Calculated properties

When AgIrCa2C (P4/mmm, no. 123) is calculated with r2SCAN meta-GGA, the formation enthalpy is -0.35 eV atom⁻¹.
We ran r2SCAN+U on Mn3Li2TeO8 (C2/c, no. 15) and found that its formation enthalpy is -1.90 eV atom⁻¹.